| crystal | space group | case | functional | remark | result |
|---|---|---|---|---|---|
| CsCl-type LaTl | - | - | DFT-HSE06 | - | electronic DOS in a window of about ±0.4 eV centered on the Fermi energy 0.589 states/eV per atom |
| D019 Ti3Sn | - | Pt_{Sn}, 16.7% Pt doping | r²SCAN+SOC | doubtful: the average over energy may be far from the value at the Fermi level itself, and can even change the other way | electronic DOS in a window of about ±0.4 eV centered on the Fermi energy 1.107 states/eV per atom |
| Hf1 N2 Sc1 | P4/mmm, tetragonal | Bi_{Hf}, substitution level 1/8 | rMS-RPBEl | - | electronic DOS in a window of about ±0.4 eV centered on the Fermi energy 0.208 states/eV per atom |
| Al7 Cu1 | Cm, monoclinic | - | rMS-RPBEl | - | electronic DOS in a window of about ±0.4 eV centered on the Fermi energy 0.344 states/eV per atom |
| N1 V2 Zn1 | R-3m, rhombohedral | neutral Vac_{Zn}, 28 atoms/cell | WC | - | electronic DOS in a window of about ±0.4 eV centered on the Fermi energy 0.665 states/eV per atom |
| Pt5S4Se3Te3 | P1 | neutral Se vacancy (site 1 of 3), 30-atom cell | r²SCAN+D3(BJ)-ATM+SOC | - | electronic DOS in a window of about ±0.4 eV centered on the Fermi energy 0.258 states/eV per atom |
| Fe2 Mg1 | Fd-3m, cubic | - | DFT-HSE06 | - | electronic DOS in a window of about ±0.4 eV centered on the Fermi energy 0.476 states/eV per atom; spin polarization near EF -45.37 %; largest local spin magnetic moment μ_spin 2.807 μB |
| Ru1 Sn2 | I4/mcm, tetragonal | Fe_{Sn}, substitution level 1/16 | r²SCAN+rVV10 | - | electronic DOS in a window of about ±0.4 eV centered on the Fermi energy 0.605 states/eV per atom; spin polarization near EF -1.09 %; net spin magnetisation per cell 3.636 μB; largest local spin magnetic moment μ_spin 3.378 μB |
| Ti2NbMn3 | P4/mmm | neutral Mn vacancy (next to 4 Nb and 4 Ti), 24-atom cell | DFT-PBEsol | - | electronic DOS in a window of about ±0.4 eV centered on the Fermi energy 1.018 states/eV per atom; spin polarization near EF -18.15 %; net spin magnetisation per cell 2.952 μB; largest local spin magnetic moment μ_spin 0.681 μB |
| Fe5CoGe6 | P2/m | neutral Fe vacancy (site 2 of 4), 24-atom cell | DFT-PBEsol | - | electronic DOS in a window of about ±0.4 eV centered on the Fermi energy 0.786 states/eV per atom; spin polarization near EF -41.50 %; net spin magnetisation per cell 10.82 μB; largest local spin magnetic moment μ_spin 1.658 μB |
| Hf5 N5 Zr1 | C2/m, monoclinic | - | DFT-PBEsol | - | electronic DOS in a window of about ±0.4 eV centered on the Fermi energy 0.356 states/eV per atom |
| Al5 Ta1 Zn2 | C2/m, monoclinic | - | DFT-HSE06 | - | electronic DOS in a window of about ±0.4 eV centered on the Fermi energy 0.306 states/eV per atom |
| Al1 Cr3 | Pm-3n, cubic | - | DFT (LDA) | - | electronic DOS in a window of about ±0.4 eV centered on the Fermi energy 0.630 states/eV per atom |
| Hf6ZrN7 | C2/m | - | TM | - | electronic DOS in a window of about ±0.4 eV centered on the Fermi energy 0.312 states/eV per atom |
| Ta3Nb3W2C4 | P3m1 | P substituting for C (next to 3 Nb and 3 W), 1 in 16 | DFT-PBEsol | - | electronic DOS in a window of about ±0.4 eV centered on the Fermi energy 0.397 states/eV per atom |
| Cu1 Ga1 La1 Mg1 | F-43m, cubic | neutral La_{Mg}, 32 atoms/cell | DFT-r2SCAN | - | electronic DOS in a window of about ±0.4 eV centered on the Fermi energy 0.445 states/eV per atom |
| S4 Se2 Ta1 W2 | - | freestanding sheet | optB86b-vdW | - | electronic DOS in a window of about ±0.4 eV centered on the Fermi energy 0.344 states/eV per atom |
| Ca2CuGa3Al4 | P-4m2 | neutral Ga-on-Al antisite (site 1 of 3), 30-atom cell | DFT-PBEsol | - | electronic DOS in a window of about ±0.4 eV centered on the Fermi energy 0.270 states/eV per atom |
| MgTi2Nb | P4/mmm | V substituting for Ti, 1 in 16 | DFT-PBEsol | - | electronic DOS in a window of about ±0.4 eV centered on the Fermi energy 1.240 states/eV per atom |
| famatinite Cu3SbS4 | - | - | r²SCAN+D4 | - | electronic DOS in a window of about ±0.4 eV centered on the Fermi energy 0.224 states/eV per atom |
| Sr2Pt3Sn | R-3m | Na substituting for Sr, 1 in 8 | DFT (LDA) | - | electronic DOS in a window of about ±0.4 eV centered on the Fermi energy 0.432 states/eV per atom |
| Hf3 Pd1 Sb2 Zr3 | P31m, trigonal | neutral Hf_{Zr}, 27 atoms/cell | DFT-r2SCAN | - | electronic DOS in a window of about ±0.4 eV centered on the Fermi energy 0.603 states/eV per atom |
| ζ′-Au5Sn | - | Mn_{Au} (next to 9 Au and 3 Sn), substitution level 1/20 | AM05 | doubtful | electronic DOS in a window of about ±0.4 eV centered on the Fermi energy 0.311 states/eV per atom; net spin magnetisation per cell 4.72 μB |
| Cu5 Pd1 | Cmmm, orthorhombic | Zn_{Pd}, 25% Zn doping | LDA (VWN) | - | electronic DOS in a window of about ±0.4 eV centered on the Fermi energy 0.300 states/eV per atom |